| compound | case | method | transition level above valence band (+2/+1) [eV] | transition level above valence band (+1/0) [eV] | transition level above valence band (0/-1) [eV] | transition level above valence band (-1/-2) [eV] |
|---|---|---|---|---|---|---|
| wurtzite AlN | Mg_Al–v_N | PBE0 | 1.58 | 1.84 | 5.23 | 5.80 |